Computed values

- bare ZrN(100): r²SCAN on r²SCAN+rVV10 geometries work function 2.30 eV
- zinc-blende SiGe (space group F-43m, cubic), H_i-P_Si complex, an ordered alloy, charge 0, atom: P with 1 H at 1.49 Å and 4 Ge at 2.38 to 2.73 Å, part of the defect: PBEsol ΔSCF on r²SCAN geometries (remark: such values missed their lab check, which had only other elements; one k-point can split like atoms by about 0.3 eV) P 2p binding energy minus that of phosphorus substituting for germanium in charge state +1 -0.52 eV
- a shorted capacitor of wurtzite AlN (0001) between W(110) electrodes, 12 cation planes thick, bcc W strained to fit the film, abrupt single-domain model, at the interface that the polarization points toward: r²SCAN+rVV10 (remark: not checked against measurements) d_int (last cation plane of the film to first plane of the electrode) 2.59 angstrom, buckling of the first electrode layer 0.10 angstrom, net charge of the nearer electrode half by Bader partitioning, normalised to interface area -4.54 e/nm², mean N Bader charge (outermost N sites of the film) -2.39 e, max. height of film N above the film's terminating cation layer -0.60 angstrom
- CH2C on the Mo/Si-terminated (110) surface of tetragonal MoSi2: r²SCAN+rVV10//rev-vdW-DF2 (remark: the same calculation in rev-vdW-DF2 missed its lab check) formation energy referenced to gas-phase CH4 and H2 1.71 eV
- H3PO4-assisted Si(NH2)2(OH)-NHSiH3 + H2O reaction (aqueous Si–N cleavage, silicon nitride cluster model), with 3 extra explicit water molecules and 1 M etchant, via an associative route: r²SCAN-D4/SMD//B3LYP-D4 (remark: this method missed its lab check; the vibrations don't confirm a saddle) Gibbs free energy of the first transition state (Si-O bond formation) relative to the separated reactants at 25 °C 5.9 kJ mol⁻¹
- hexagonal ZnO (P63mc) in which Zr substitutes for 2.08% of the Zn (dopant concentration 8.8×10²⁰ cm⁻³), non-SOC calculation, ordered array of neutral impurities, host at its undoped r2SCAN lattice constants: LAK on r²SCAN geometries (remark: not checked against measurements) centre of the Zr d level in the conduction band measured from the top of the valence band 4.21 eV, onset of the Zr d band within the conduction band, measured from the valence band top 4.10 eV, upper edge of the zirconium d resonance in the conduction band with respect to the valence-band maximum 4.26 eV, occupancy of the Zr d level in the conduction band 0.0 %, Zr character of the Zr d level in the conduction band 67 %
- In-Zn-O in the amorphous phase (In:Zn at. ratio 1:1), O atom (bonded to 1 In and 3 Zn at 1.92 to 2.21 Å), defect-free quenched configuration #4: DFT-r2SCAN (remark: such values missed their lab check; a learned potential made the glass) ¹⁷O QCC (C_Q) 2.73 MHz, ηQ 0.19
- CF4/Cu(111), clean surface, non-dissociative adsorption, θ = 1.14 nm⁻²: r²SCAN+rVV10 sum of the net atomic Bader charges over the adsorbate -0.04 e, ΔWF on adsorption -0.15 eV
- formation of adsorbed HCl from NiCl* and H*, leaving Ni*, on Al/Ni-terminated NiAl(110): harmonic transition-state theory on RPBE//rev-vdW-DF2 (remark: only an estimate, as no saddle converged) 200 °C forward rate constant per site at unit coverages, log10(k/s⁻¹) 0.9, 300 °C forward rate constant per site at unit coverages, log10(k/s⁻¹) 3.4, 400 °C forward rate constant per site at unit coverages, log10(k/s⁻¹) 5.2, common logarithm of the rate constant of the back reaction in s⁻¹ per site, at 300 °C and unit coverages 13.1
- clean TiN(100) surface, C atom (bonded to 3 H and C) of intact adsorbed Pt(MeCp)Me3, adsorbed at an areal density of 0.86/nm²: r²SCAN ΔSCF on r²SCAN+rVV10 geometries (remark: its lab check passed, but had no case like this; partly dissociated, with a bond stretched by over 18%) C 1s core-electron binding energy (CEBE) from EF on a scale anchored to one measured line 285.80 eV
- polar o-phase of Hf0.5Zr0.5O2 (Pca2_1) with Ge substituting 6.25% of the cations and 1.56% of the O sites left vacant without charge compensation, fully relaxed, single Hf15Zr15Ge2O63 SQS: r²SCAN+rVV10 mean BEC of Ge 3.63 e, mean BEC of Hf 5.24 e, mean BEC of Zr 5.33 e, mean BEC of O -2.63 e
- AlN, Cl_N center, charge -1, spin 1/2, about Cs symmetry, nucleus: Al with 3 N at 1.89 to 1.99 Å and 1 Cl at 2.31 Å, with the most spin: DD-PBE0 on HSE06 geometries ²⁷Al quadrupolar coupling constant 6.26 MHz, site spin magnetisation (Voronoi-cell integration) 0.234 electrons
- the reaction Ru(CH2C(CH)CH2)(CO)3* → Ru(CO)3* + CH2C(CH)CH2* on Ru/Si-terminated CsCl-type RuSi(110): rev-vdW-DF2 transition-state Ru–C bond length for the bond being broken 3.43 angstrom, ν‡ (magnitude of the imaginary frequency, fixed slab) 36 cm⁻¹, net charge on the adsorbate at the saddle point (Bader partitioning) -2.10 e, ZPE correction to the forward barrier -0.06 eV
- the gas-phase dissociative ionization e⁻ + MoSF → MoS⁺ + F + 2 e⁻: B2GP-PLYP-D3(BJ)//ωB97X-D3(BJ) (remark: not checked against measurements; spin-contaminated) thermochemical threshold Eth(0 K) 13.05 eV
- HfO2 (amorphous, bare surface), reaction MoCl5 → MoCl4* + Cl* at a full inhibitor layer of aniline (bound by aniline → C6H6N* + H*; 1.7 per nm²), less one molecule per cell,, lateral cell area: 1.19 nm²: r²SCAN+rVV10 (remark: not checked against measurements; one patch of a glass that a learned potential made; the reference layer relaxed to a lower form) ETS relative to the separated reactants -2.80 eV, activation energy from the adsorbed state 0.52 eV, energy change of reaction from isolated reactants to adsorbed products -3.19 eV
- TaF5/Co(0001), clean surface, non-dissociative adsorption, θ = 1.19 nm⁻²: rev-vdW-DF2 shortest adsorbate–surface Ta–Co distance 2.71 angstrom
- rutile-structured TiO2 with 2 scandium substituted for titanium and 1 missing oxygen atom per 8 formula units, -2% biaxially strained (110) film, most stable arrangement identified, orthorhombic Imm2: r²SCAN+rVV10 (remark: not checked against measurements; for one orientation of the dopants) average bond length at the Ti sites 1.889 angstrom, d_min of Ti bonds 1.749 angstrom, effective number of neighbours coordinating titanium 5.1, maximum Ti displacement from the ideal position 0.42 angstrom, average bond length at the Sc sites 2.080 angstrom, d_min of Sc bonds 2.041 angstrom
- amorphous mixed oxide of indium, gallium and zinc in the atomic proportions 5:1:6, O atom (bonded to 2 In and 2 Zn; 3.11 Å from the defect) at interstitial H (charge +1; as a hydroxyl; nearest metals Zn at 2.4 Å, Zn at 2.6 Å, In at 2.7 Å, In at 2.9 Å and Zn at 3.0 Å): LAK on r²SCAN geometries (remark: such values missed their lab check; a learned potential made the glass) ¹⁷O QCC (C_Q) -2.33 MHz
- reaction OsF(g) → Os(g) + F(g): B2GP-PLYP-D3(BJ)//ωB97X-D3(BJ) (remark: not checked against measurements; includes a large, rough spin-orbit shift) dissociation energy at 0 K 4.32 eV
- the gas-phase oxidative addition RhCl(PF3)2 + SiH4 → RhH(SiH3)Cl(PF3)2: ωB97X-D3(BJ) S(TS) − ΣS(isolated starting reactants) at 298 K and 1 bar for step 2 of 2 on the singlet path -150.5 J/(mol K), zero-point part of the activation enthalpy with respect to the separated reactants in step 2 of the 2-step singlet mechanism 5.9 kJ mol⁻¹
- amorphous mixed oxide of indium, gallium and zinc in the atomic proportions 2:1:1, Ga atom (bonded to 5 O at 1.84 to 2.20 Å), defect-free quenched configuration #6: HSE06 on r²SCAN geometries (remark: such values missed their lab check; a learned potential made the glass) ⁷¹Ga quadrupole coupling C_Q (eQV_zz/h) -8.4 MHz
- reaction GaCl(NH2)(g) + e⁻ → Ga(NH2)(g) + Cl⁻(g): PBE0-D3(BJ)//ωB97X-D3(BJ) (remark: not checked against measurements) thermochemical threshold Eth(0 K) -1.00 eV
- 4-atom platinum cluster on the (111) surface of iridium, best structure from the search, no reaction with the substrate: RPBE (remark: the same calculation in r2SCAN+rVV10 missed its lab check; a larger cell may hold a lower, longer shape) Eb/n relative to isolated adatoms (positive = attractive) 0.24 eV, reaction energy for cluster(N) → cluster(N−1) + isolated adatom, all adsorbed 0.23 eV, E/atom above the bulk metal 0.37 eV, Eb/n relative to isolated gas-phase atoms (positive = bound) 4.46 eV, splitting energy into 2-atom + 2-atom adsorbed clusters 0.56 eV
- otherwise clean Si(001)-2×1, reaction SiHCl* → SiCl* + H* (decomposition of an adsorbed fragment; the group's H moves to a surface Si atom that is two bonds from its site) bridging the two atoms of one dimer (Si and Si), 2.36 nm² cell: HSE06-D3(BJ)//r²SCAN+rVV10 (remark: r2SCAN+rVV10 missed its lab check on barriers; the path was followed in a higher electronic state) forward reaction barrier, Ea,fwd 1.13 eV, reverse barrier 1.13 eV
- gaseous ZnCl(hfac), name: chloro(hexafluoroacetylacetonato)zinc: binary-encounter-Bethe (BEB) theory on Hartree-Fock orbitals with an ωB97M-V threshold (remark: not checked against measurements) maximum total ionisation cross section by electron impact 19.5 Å², incident electron energy at maximum ionization cross section 108 eV
- amorphous mixed oxide of indium, gallium and zinc in the atomic proportions 1:3:6, O atom (neighbours Zn at 1.91 Å (which has 4 O), Zn at 1.92 Å (4 O), Zn at 2.02 Å (4 O), Zn at 2.16 Å (4 O); 2.51 Å from the defect) at an O vacancy holding two H (charge 0; as two H on metals; the missing O was bonded to 1 Ga and 3 Zn; nearest metals Ga at 1.9 Å, Zn at 2.0 Å, Zn at 2.0 Å, Zn at 2.3 Å and Ga at 3.4 Å): LAK on r²SCAN geometries (remark: such values missed their lab check; a learned potential made the glass; the sign means little, as η is near 1) ¹⁷O QCC (C_Q) -2.44 MHz, ηQ 0.91
- one O atom filling a single Nb vacancy 3.3 Å beneath the Si-terminated (10-12) facet of NbSi2, O moves off-site on relaxation: rev-vdW-DF2 (remark: this method missed its lab check on pure metals) energy to replace one niobium atom with oxygen, using gaseous H2O minus H2 as the source and solid niobium as the sink 3.58 eV, E_segr from a like site at 4.1 Å depth to this site (negative if exothermic) -0.43 eV
- hydroxylated anatase TiO2(001) surface with a terminal OH density of 4.7 nm⁻², reaction (O)2TiCl2* + H2O → (O)2TiCl(OH)* + HCl (co-reactant's ligand exchange; following O-H* + TiCl4 → O-TiCl3* + HCl and then O-H* + O-TiCl3* → (O)2TiCl2* + HCl; the grafted Ti is bonded to two O of the surface), 1.28 nm² slab cell: ωB97M-V//r²SCAN+rVV10 (remark: not checked against measurements) adsorption energy of the reactant before it reacts (negative values mean binding) -0.63 eV, ΔE_rxn from the separated reactants to the separated products 0.18 eV, energy of reaction from isolated reactants to adsorbed products, before any product desorbs -0.09 eV, energy required to desorb the gaseous product 0.27 eV
- monoclinic (P21/c) ZrO2 with La on 6.25% of the cation sites and compensating vacancies on 1.56% of the O sites, with the dopants filling adjacent cation planes in turn, normal to the polar phase's b axis, stress-free, Zr30La2O63 cell: DFT (LDA) (remark: not checked against measurements) pseudocubic short-axis length 5.108 angstrom, second-longest pseudocubic lattice parameter 5.211 angstrom, longest pseudocubic lattice constant 5.246 angstrom
- cluster of 4 Zn atoms on the bare (0001) surface of α-Al2O3, best structure from the search, no reaction with the substrate: DFT-PBEsol (remark: the same calculation in r2SCAN+rVV10 missed its lab check) Eb/n relative to isolated adatoms (positive = attractive) 0.46 eV, reaction energy for cluster(N) → cluster(N−1) + isolated adatom, all adsorbed 0.86 eV, E/atom above the bulk metal 0.83 eV, Eb/n relative to isolated gas-phase atoms (positive = bound) 0.75 eV, splitting energy into 2-atom + 2-atom adsorbed clusters 0.94 eV
- gallium and tantalum co-doped Hf0.5Zr0.5O2, monoclinic P21/c polymorph, 12.5% and 12.5% of cation sites respectively, fully relaxed, single Hf12Zr12Ga4Ta4O64 SQS: DFT-r2SCAN one third of the trace of the static dielectric tensor at fixed strain 20.2, smallest principal component of the clamped static dielectric tensor 17.0, middle eigenvalue of the static dielectric tensor at fixed strain 20.8, maximum principal value of the clamped static dielectric tensor (constant strain) 22.8
- AlCl3 adsorbed on the clean, buckled-dimer Ge(100)-p(2×2) surface, non-dissociative adsorption, θ = 0.78 nm⁻²: r²SCAN+rVV10 (remark: this method missed its lab check) adsorption energy relative to ½ Al2Cl6 -1.06 eV